{"compound": "Na2WO4", "space_group": "Fd-3m", "method": "LAK", "calculated direct gap Eg^dir [eV]": 5.84}
{"compound": "chalcocyanite (CuSO4)", "method": "vdW-DF-cx", "remark": "in its own antiferromagnetic order", "magnetization M [μ_B/atom]": 0.0}
{"compound": "galaxite (MnAl2O4)", "measured": "formation enthalpy -3.1098 eV/atom (298 K)", "method": "revPBE", "formation energy [eV per atom]": -2.4}
{"compound": "ZnSc2S4", "space_group": "Fd-3m", "method": "r²SCAN", "formation energy [eV per atom]": -1.9}